crystal	symmetry	case	functional	result
Pr$_2$NiGa$_{12}$	P4/nbm, No. 125	(001) facet, spin-unpolarized	r2SCAN	work function 4.7 eV
ThSnN	P4/nmm, No. 129	-	HSE06	volume 23 Å³/atom